Computed values

Compound	Symmetry	Functional	Remark	Energy of mixing from Li2SrSnSe4 and Li2SrSnTe4 in the I-42m structure [meV/atom]
Li2SrSnTe3Se	Cm	r²SCAN+D3(BJ)-ATM	doubtful: it includes the strain energy of another functional's geometry	9.056